DFT results

Crystal, Symmetry, Method, Remark, Top optical phonon [cm⁻¹]
RuGe2, "C2/m, monoclinic", HSE06, without LO-TO splitting, 349